{"formula": "Hf(HN(CH3)2)N adsorbed on Hf/N-terminated HfN(100)", "xc": "optB88-vdW//rev-vdW-DF2", "remark": "the same calculation in rev-vdW-DF2 missed its lab check; the program warned about an electronic state", "E_form using solid Hf and CH₄, NH₃ and H₂ gases as references [eV]": 0.71}
{"formula": "an interstitial O2 molecule in amorphous In-Ga-Zn oxide (In:Ga:Zn = 4:1:1)", "case": "at a site beside a void where it rests at charge 0 as a triplet O2 molecule, with O bonded to no metal, and O bonded to no metal, Fermi level at the conduction band minimum, against O2 gas", "xc": "r²SCAN", "remark": "a learned potential made the glass; not checked against measurements, and a related check on crystals missed; without dispersion; one site in one model; in a larger cell the conduction band may take its electrons", "defect formation energy, q = -2 [eV]": 0.23}
{"formula": "CCC on Rh(111)", "xc": "optB88-vdW//rev-vdW-DF2", "remark": "the same calculation in rev-vdW-DF2 missed its lab check", "E_f (vs. CH₄(g), H₂(g)) [eV]": 5.28}
{"formula": "F_i in a-In-Ga-Zn-O (In:Ga:Zn = 1:3:2)", "case": "site where it relaxes to a fluoride ion in the -1 charge state, F coordinated to Ga (1.93 Å) and Zn (2.34 Å), Fermi level at the CBM, relative to ½F₂", "xc": "HISS", "remark": "a learned potential made the glass; not checked against measurements; one site in one model", "defect formation energy, q = -1 [eV]": -4.14}
{"formula": "PF2 adsorbed on Si-terminated Mo3Si(110)", "xc": "r²SCAN+rVV10//rev-vdW-DF2", "remark": "the same calculation in rev-vdW-DF2 missed its lab check", "E_f [HF(g)/PH₃(g)/H₂(g) reference] [eV]": -1.84}
{"formula": "Ir(CH₂CHCH)* on Al/Ir-terminated IrAl(110)", "xc": "RPBE//rev-vdW-DF2", "remark": "the same calculation in rev-vdW-DF2 missed its lab check", "formation energy w.r.t. Ir(s) + CH₄(g) + H₂(g) [eV]": 4.32}
{"formula": "an O vacancy in amorphous In-Ga-Zn oxide (In:Ga:Zn = 1:3:6)", "case": "mean over 3 sites with 1 In + 3 Zn around the O site, Fermi level at the conduction band minimum, against ½O2", "xc": "HSE06", "remark": "a learned potential made the glass; not checked against measurements", "defect formation energy, q = +2 [eV]": 3.23}
{"formula": "interstitial O in amorphous InGaZnO4 (cooled at 270 K/ps)", "case": "at a site where it rests at charge 0 as a peroxide ion, with O bonded to Zn at 1.94 Å, Zn at 1.98 Å, and O bonded to Zn at 1.93 Å, In at 2.15 Å, Fermi level at the conduction band minimum, against ½O2", "xc": "HSE06", "remark": "a learned potential made the glass; not checked against measurements, and a related check on crystals missed; one site in one model", "defect formation energy, q = 0 [eV]": 1.09, "defect formation energy, q = -2 [eV]": -0.31}
{"formula": "single F-for-O substitution in an amorphous oxide with cation composition In:Ga:Zn = 1:2:1", "case": "parent site O, CN = 3: Ga 1.86 Å, In 2.06 Å, In 2.16 Å, Fermi level: CBM, references: ½F₂, ½O₂", "xc": "HSE06", "remark": "a learned potential made the glass; not checked against measurements; one site in one model; may include the glass's own relaxation", "defect formation energy, q = +1 [eV]": -0.52}
{"formula": "cyclo-[C(C(CH₂)₂)CCHC(CH₃)CHCH] on Ru(101̄5)", "xc": "RPBE//rev-vdW-DF2", "remark": "the same calculation in rev-vdW-DF2 missed its lab check", "E_f (vs. CH₄(g), H₂(g)) [eV]": 10.90}
{"formula": "interstitial hydrogen near the SiO₂/Si(111) heterointerface", "case": "1.2 Å into the amorphous SiO2 from interface 2, bonded to 1 O at charge +1, bonded to 1 Si at charge -1, Fermi level at the VBM of Si, against H2 molecules", "xc": "r²SCAN", "remark": "one site in one model; not checked against measurements", "formation energy (q = +1) [eV]": 0.85, "formation energy (q = 0) [eV]": 1.22, "formation energy (q = -1) [eV]": 1.73}
{"formula": "titanium mononitride (TiN)", "sg": "Fm3̄m, No. 225", "case": "neutral Ti-site vacancy (V_Ti)", "xc": "RPBE on r²SCAN geometries", "remark": "not checked against measurements", "formation energy referenced to bulk Ti [eV]": 2.75}
{"formula": "amorphous In₂O₃ with one O atom replaced by N", "case": "O site, pre-defect bonds to In of 2.02/2.10/2.16 Å, EF = EC, vs. ½N₂ and ½O₂", "xc": "HISS", "remark": "a learned potential made the glass; not checked against measurements, and a related check on crystals missed; a single hole may be bound too weakly; one site in one model", "defect formation energy, q = 0 [eV]": 4.64}
{"formula": "COOH adsorbed on the Si-terminated NiSi₂(111) surface", "xc": "RPBE//rev-vdW-DF2", "remark": "the same calculation in rev-vdW-DF2 missed its lab check", "E_f [H₂O(g)/CH₄(g)/H₂(g) reference] [eV]": 2.27}
{"formula": "interstitial H near the interface of nitrided SiO2 on the polar faces of 4H-SiC", "case": "1.0 Å into the amorphous SiO2 from interface 2, the C face, (000-1), of 4H-SiC against nitrided SiO2, bonded to 1 O at charge +1, bonded to 1 O at charge -1, Fermi level at the VBM of 4H-SiC, against H2 molecules", "xc": "HISS", "remark": "one site in one model; not checked against measurements", "formation energy (q = +1) [eV]": -1.15}
{"formula": "cyclo[CCHCHCHCH] adsorbed on Si-terminated C54-TiSi2(111) precovered with 2.2 Ti(Cp) per nm²", "case": "1.82 nm² cell", "xc": "r²SCAN+rVV10//rev-vdW-DF2", "remark": "the same calculation in rev-vdW-DF2 missed its lab check on clean surfaces", "E_f (vs. CH₄(g), H₂(g)) [eV]": 7.17}
{"formula": "an O vacancy near the interface of monoclinic HfO2(001) on amorphous SiO2", "case": "0.8 Å into the monoclinic HfO2 from interface 2, at a site bonded to 2 Hf, Fermi level at the VBM of monoclinic HfO2, against O2 molecules", "xc": "r²SCAN", "remark": "one site in one model; not checked against measurements", "formation energy (q = +2) [eV]": 0.34, "formation energy (q = +1) [eV]": 3.19, "formation energy (q = 0) [eV]": 6.66, "formation energy (q = -1) [eV]": 11.23}
{"formula": "one added water molecule (whole or as two hydroxyls) in amorphous In-Ga-Zn oxide (In:Ga:Zn = 3:2:1)", "case": "at a site beside a void where it rests at charge 0 as two hydroxyls, with O bonded to In at 2.19 Å, In at 2.27 Å, In at 2.38 Å, and O bonded to Ga at 1.96 Å, Ga at 2.02 Å, Fermi level at the conduction band minimum, against water vapour", "xc": "HSE06 (relaxed in HSE06)", "remark": "a learned potential made the glass; not checked against measurements, and a related check on crystals missed; without dispersion; one site in one model", "defect formation energy, q = 0 [eV]": -0.22}
{"formula": "CH2OH adsorbed on Ir(111)", "xc": "optB88-vdW//rev-vdW-DF2", "remark": "the same calculation in rev-vdW-DF2 missed its lab check", "E_f [CH₄(g)/H₂O(g)/H₂(g) reference] [eV]": 0.73}
{"formula": "CHCCHCHCC on Mo(111)", "xc": "optB88-vdW//rev-vdW-DF2", "remark": "the same calculation in rev-vdW-DF2 missed its lab check", "E_f (vs. CH₄(g), H₂(g)) [eV]": 4.71}
{"formula": "Ta((CH3)3CNH)N adsorbed on N-terminated ε-TaN(10-11)", "xc": "rev-vdW-DF2", "remark": "this method missed its lab check", "E_form using solid Ta and CH₄, NH₃ and H₂ gases as references [eV]": 0.11}
{"formula": "interstitial H in amorphous In-Ga-Zn oxide (In:Ga:Zn = 10:1:1)", "case": "mean over 11 sites with 3 In around the hydroxyl's O, Fermi level at the conduction band minimum, against ½H2", "xc": "HSE06", "remark": "a learned potential made the glass; not checked against measurements", "defect formation energy, q = +1 [eV]": -1.17}
{"formula": "Al(C2H5)F adsorbed on Al-terminated γ-TiAl(110)", "xc": "RPBE//rev-vdW-DF2", "remark": "the same calculation in rev-vdW-DF2 missed its lab check", "E_form using solid Al and CH₄, HF and H₂ gases as references [eV]": -0.57}
{"formula": "single F-for-O substitution in an amorphous oxide with cation composition In:Ga:Zn = 1:1:4", "case": "Fermi energy at the conduction band edge, ½F₂ and ½O₂ reference states, O site formerly bound to Ga (1.86 Å), Zn (2.06 Å), In (2.09 Å)", "xc": "DD-PBE0", "remark": "a learned potential made the glass; not checked against measurements; one site in one model; may include the glass's own relaxation; includes a lasting rearrangement of the glass", "defect formation energy, q = -1 [eV]": 0.54}
{"formula": "c-CCCH₂CHCHCHCHCH/Cu(111)", "xc": "r²SCAN+rVV10//rev-vdW-DF2", "remark": "the same calculation in rev-vdW-DF2 missed its lab check", "E_f (vs. CH₄(g), H₂(g)) [eV]": 10.93}
{"formula": "interstitial H near the interface of amorphous SiO2 on amorphous InGaZnO4", "case": "1.5 Å into the amorphous SiO2 from interface 1, bonded to 1 O at charge +1, bonded to 1 In + 1 Zn at charge -1, Fermi level at the VBM of amorphous InGaZnO4, against H2 molecules", "xc": "HISS", "remark": "one site in one model; not converged with the cell's size; its depth differs with its charge; not checked against measurements", "formation energy (q = -1) [eV]": 5.18}
{"formula": "interstitial Cl in amorphous In-Zn oxide (In:Zn = 2:1)", "case": "mean over sites, Fermi level at the conduction band minimum, against ½Cl2", "xc": "DD-PBE0", "remark": "a learned potential made the glass; not checked against measurements", "defect formation energy, q = -1 [eV]": -0.71}
{"formula": "H interstitial near the amorphous Al₂O₃/amorphous SiO₂ interface", "case": "site in a-SiO₂ at 0.3 Å from interface no. 2, bound to 1 O in the +1 state and to 1 Al in the -1 state, Fermi energy at the a-Al₂O₃ valence band edge, vs. H₂ molecules", "xc": "HISS", "remark": "one site in one model; the H stays a proton, with its electrons on the stack's own atoms; not checked against measurements", "formation energy (q = 0) [eV]": 2.06}
{"formula": "interstitial N₂ in amorphous InGaZnO_x (In:Ga:Zn = 2:2:1)", "case": "vs. gas-phase N₂, Fermi level set to the CB edge, site by a void, relaxed structure for q = 0: N₂ molecule, zero metal coordination on each N", "xc": "DD-PBE0", "remark": "a learned potential made the glass; not checked against measurements; without dispersion; one site in one model", "defect formation energy, q = 0 [eV]": 0.29}
{"formula": "NH2 adsorbed on Mo/N-terminated β-Mo2N(001)", "xc": "r²SCAN+rVV10//rev-vdW-DF2", "remark": "the same calculation in rev-vdW-DF2 missed its lab check", "E_f (vs. NH₃(g), H₂(g)) [eV]": -1.12}
{"formula": "Al(CH3)Br adsorbed on W(110)", "xc": "r²SCAN+rVV10//rev-vdW-DF2", "remark": "the same calculation in rev-vdW-DF2 missed its lab check; a bond is so stretched that an adsorbate may be little more than its pieces; some starts fell apart, so it may be short-lived", "E_form using solid Al and HBr, CH₄ and H₂ gases as references [eV]": -2.93}
{"formula": "interstitial N₂ in amorphous In-Zn-O (In:Zn = 1:5)", "case": "site: beside a void, species at charge 0: N₂ molecule, metal bonds: none for one N and In at 2.57 Å for the other, Fermi level: CBM, reference: N₂ gas", "xc": "r²SCAN", "remark": "a learned potential made the glass; not checked against measurements; without dispersion; one site in one model", "defect formation energy, q = 0 [eV]": 0.96}